1. ZrB$_{2}$ in P6/mmm, interstitial H, lowest-energy site, H coordinated by 1 B: DFT-r2SCAN shortest H-B interatomic distance 1.36 angstrom, distance between the H atom and the closest B site of the perfect lattice 1.32 angstrom
2. HNMe2 adsorbed on α-cristobalite SiO2(101) with 2.4 OSiMe3 and 2.4 OH per nm², non-dissociative adsorption, θ = 0.61 nm⁻²: r2SCAN+rVV10 (remark: distant slab atoms move, so it may depend on the cell's size; one of several forms of this termination) shortest H···N hydrogen-bond distance (surface O-H donor) 1.60 angstrom, largest change in carbon-nitrogen bond length on adsorption 0.013 angstrom
3. freestanding (100)-oriented film of θ-phase Al$_{2}$O$_{3}$ (C2/m, 6 cation layers thick), indexing cell: 11.8 × 2.9 × 5.6 Å, in-plane lattice: relaxed, reference area: as cut, surfaces: bare: r2SCAN+rVV10 (remark: not checked against measurements; the k-mesh can miss a band edge) IP (average of both sides) 7.18 eV, EA (average of both surfaces) 1.85 eV, computed bandgap energy (counting any surface states) 5.33 eV
4. atomic F adsorbed on Al-terminated Al3Ta(110): RPBE//rev-vdW-DF2 (remark: the same calculation in rev-vdW-DF2 missed its lab check on binding energies) harmonic ΔG$_{ads}$ at 200 °C, 10 Pa -4.10 eV, harmonic ΔG$_{ads}$ at 300 °C, 10 Pa -3.90 eV, harmonic ΔG$_{ads}$ at 400 °C, 10 Pa -3.69 eV
5. ZnGaInO$_{4}$ in P2/m, H–O defect pair (H$_\text{i}$–O$_\text{i}$), ordered cation arrangement, net magnetization 0 μB (q = +1), 1 μB (q = 0), local-minimum rather than ground-state structure for q = +1: DD-r2SCAN (remark: one charge is never the lowest (negative U)) (0/+1) defect level above the top of the valence band 2.70 eV, donor ionization energy (0/+1) 1.38 eV
6. amorphous oxide with a metal composition of In:Ga:Zn = 1:3:2, O atom (bonded to 1 In, 1 Ga and 1 Zn; 3.85 Å from the defect) at interstitial H (charge -1; as a hydroxyl; nearest metals Zn at 2.4 Å, In at 2.7 Å, Ga at 2.7 Å, Zn at 2.7 Å and In at 2.8 Å): LAK on r2SCAN geometries (remark: such values missed their lab check; a learned potential made the glass; metals trap two of the electrons, and in HSE06 such forms are almost never as stable as charge +1; includes a lasting rearrangement of the glass; the sign means little, as η is near 1) ¹⁷O QCC (C_Q) 3.18 MHz
7. orthorhombic PtF$_{6}$ in Pnma: rev-vdW-DF2 (remark: open d shells are described poorly without a U) nearest-neighbor F-F distance 2.654 angstrom, shortest F-Pt interatomic distance 1.879 angstrom
8. AlMe2Cl adsorbed on GaN(10-10), with one OH on each top Ga and one H on each top N, coverage 1.01 per nm², intact: HSE06-D3//r2SCAN+rVV10 (remark: not checked against measurements) adsorption energy relative to ½ [AlMe2Cl]2 -1.28 eV
9. the reaction MoO(OH)I2* + H* → MoOI2* + H2O* on Mo(110): rev-vdW-DF2 (remark: this method missed its lab check; only an estimate, as no saddle converged; further bonds break past the saddle) transition-state energy relative to the separately adsorbed reactants 1.35 eV
10. gas-phase reaction Hf(CH3)2Cp2 + SiF(OH)(OSiH3)2 → Hf(OSiF(OSiH3)2)(CH3)Cp2 + CH4, second reactant: a molecular model of a silanol beside a fluoride; surface modeled: silica: ωB97X-D3(BJ) Hf–C interatomic distance for the bond that reacts in the first reactant 2.25 angstrom, MBO(Hf–C) for the reacting bond in the first reactant 1.07, Hf partial charge in the first reactant (Hirshfeld scheme) 0.53 e, H–O interatomic distance for the bond undergoing reaction in the second reactant 0.96 angstrom, Mayer bond order of the reacting H-O bond in the second reactant 0.93
11. hcp Ca, geometry optimized at the r²SCAN level: r2SCAN + Boltzmann transport with a constant relaxation time (remark: this method missed its lab check on Hall coefficients for a constant mean free path; the mean Hall coefficient's sign depends on the scattering that is assumed) ordinary Hall coefficient R$_{0}$ at 295 K in a weak field parallel to a (negative for electron-like carriers) -0.318 ×10⁻¹⁰ m³/C, ordinary Hall coefficient R$_{0}$ in the low-field limit (T = 295 K, H ∥ c, negative for electrons) 2.51 ×10⁻¹⁰ m³/C, ordinary R$_{H}$ at 295 K (low-field limit, directional average, negative if electron-like) 0.624 ×10⁻¹⁰ m³/C
12. reaction Al(C2H5)(EtCp)* → Al(C2H5)* + (EtCp)* on Al-terminated RuAl(100): rev-vdW-DF2 (remark: this method missed its lab check) forward activation barrier from the adsorbed reactant 0.61 eV
13. gaseous Mo(MeCp)(CO)2(NO), name: dicarbonyl(methylcyclopentadienyl)(nitrosyl)molybdenum: ωB97X-D3(BJ) θ$_{min}$(C–Mo–N) 91 degrees, widest C–Mo–N angle 92 degrees, MeCp-Mo-N angle 131 degrees
14. amorphous HfO$_{2}$ surface with an F coverage of 6.7 nm⁻², reaction Hf* + 4 F* + CO(g) → Hf vacancy + HfF4(CO)(g) at a top Hf atom (originally bonded to 5 F and 1 O), 1.19 nm² surface cell: RPBE//r2SCAN+rVV10 (remark: not checked against measurements; one patch of a glass that a learned potential made; the surface is metastable, as it has a lower form) energy of the overall reaction per atom removed 1.40 eV
15. AlN(10-10), with one F on each top Al and one H on each top N, Hf atom (bonded to 4 Cl, and to 2 F of the surface) of intact adsorbed HfCl4, adsorbed at an areal density of 1.08/nm²: HSE06 ΔSCF on r2SCAN+rVV10 geometries (remark: not checked against measurements; less sure for a transition metal in a compound) Hf 4f7/2 binding energy shift relative to Hf bonded to 4 Cl in gas-phase HfCl$_{4}$ -1.16 eV
16. O vacancy with added N near the amorphous Al$_{2}$O$_{3}$/amorphous InGa$_{3}$Zn$_{2}$O$_{8}$ interface, 0.7 Å into the a-Al$_{2}$O$_{3}$ from interface 1: HISS (remark: one site in one model; a lower structure may be missing; includes a wider rearrangement of the stack; not checked against measurements) binding energy with respect to atomic N (positive = exothermic binding), q = +2 → +2 1.07 eV, energy required to remove the N atom to a free atom, with the Fermi level at midgap of amorphous InGa$_{3}$Zn$_{2}$O$_{8}$ 1.31 eV
17. the gas-phase reaction AsBr → As + Br: PBE0-D3(BJ) d$_{reactant}$(As-Br), leaving ligand 2.292 angstrom, Σ(Wiberg-Mayer bond orders) to the leaving ligand 1.21, relaxed bond stiffness (inverse compliance) of the bond being cleaved 224 N/m, sum of Bader atomic charges over the leaving ligand in the reactant -0.37 e, electronic dissociation energy to frozen fragments 279 kJ mol⁻¹
18. zincite (ZnO), Cu substituting for Zn: DD-RSH-CAM (remark: less sure for a partly filled d or f shell; the host's gap may be too wide; this method missed its lab check) (0/+1) defect level above the top of the valence band 0.58 eV, donor ionization energy (0/+1) 3.36 eV
19. N on O's site in amorphous In-Ga-Zn oxide (In:Ga:Zn = 2:3:1), at an O site originally bonded to Ga at 1.84 Å, Ga at 1.85 Å, In at 2.16 Å: DD-PBE0 (remark: a learned potential made the glass; not checked against measurements, and a related check on crystals missed; one site in one model) energy of reaction of ½N$_{2}$ with the oxygen vacancy of charge 0 to give a filled site of charge -1 (Fermi level at the bottom of the conduction band, negative if energetically favourable) -0.91 eV, energy of reaction of ½N$_{2}$ with the oxygen vacancy of charge +2 to give a filled site of charge -1 (Fermi level at the bottom of the conduction band, negative if energetically favourable) -2.17 eV
20. Mg replacing Zn, plus added H, near the interface of an amorphous HfO$_{2}$ layer on amorphous InGaZn$_{4}$O$_{7}$, 2.3 Å into the a-InGaZn$_{4}$O$_{7}$ from interface 1: HISS (remark: one site in one model; shallow levels aren't counted) stable defect charge from VBM to CBM of amorphous InGaZn$_{4}$O$_{7}$ 1 e
21. clean Ir(111), C atom (bonded to 3 C and Ru; one of 2 alike) of intact adsorbed Ru(EtCp)2, adsorbed at an areal density of 0.98/nm²: PBEsol ΔSCF on r2SCAN+rVV10 geometries (remark: not checked against measurements; partly dissociated, with a bond stretched by over 18%; at best metastable, as a reacted form is lower; the hole is probably overscreened in this small cell; a charge-transfer final state, so the main line may lie higher) core-level C 1s binding-energy shift (relative to C bonded to 3 C and Ru in gaseous Ru(EtCp)2, after adding the adsorbate-free surface's work function) 0.92 eV
22. the gas-phase dissociative ionization e⁻ + WOCl4(C2H4) → WOCl3(C2H4) + Cl⁺ + 2 e⁻: PBE0-D3(BJ)//ωB97X-D3(BJ) (remark: not checked against measurements) E$_{th}$ (thermochemical, 0 K) 15.67 eV
23. an isolated pair of neutral Be and Ar atoms, lowest electronic state found, positive if the Ar end is positive: scalar-relativistic r2SCAN μ(R = 1.3 Å) 5.93 D, μ(R = 1.4 Å) 5.96 D, μ(R = 1.5 Å) 5.90 D, μ(R = 1.6 Å) 5.74 D, μ(R = 1.8 Å) 5.09 D, μ(R = 2 Å) 4.17 D
24. gas-phase dissociative electron attachment e⁻ + SiMe3(iBu) → SiMe3 + iBu⁻: B2GP-PLYP-D3(BJ)//ωB97X-D3(BJ) (remark: not checked against measurements) E$_{th}$ (thermochemical, 0 K) 3.73 eV